Computed values

HSE gives PrBi2AuO4 (P4/mmm) (remark: 4f levels left out) a calculated VBM–CBM gap of 1.2 eV. HSE predicts that InCrS3 (R3c) has a calculated VBM–CBM gap of 1.9 eV. r²SCAN predicts that SrAcTi2O6 (Fm-3m) has a calculated VBM–CBM gap of 0.0 eV. r²SCAN predicts that Th3CdN (Pm-3m) has a calculated VBM–CBM gap of 0.0 eV. GGA-PBEsol predicts that Li4MoPdSi2 (P-4m2) has a calculated VBM–CBM gap of 0.0 eV. r²SCAN gives Ba2PN3 (Cmcm) a calculated VBM–CBM gap of 1.9 eV. HSE predicts that K4Te3 (R-3m) has a calculated VBM–CBM gap of 2.0 eV. HSE gives TiNF (P4/nmm) a calculated VBM–CBM gap of 2.5 eV. HSE gives InReO4 (I41/a) a calculated VBM–CBM gap of 2.2 eV. HSE predicts that BiSbCl2 (C2/m) has a calculated VBM–CBM gap of 0.9 eV. r²SCAN gives HgAu2O4 (I41/a) a calculated VBM–CBM gap of 1.1 eV. DD-r2SCANH with spin-orbit coupling predicts that LiGeBr3 (P63) has a calculated VBM–CBM gap of 3.9 eV.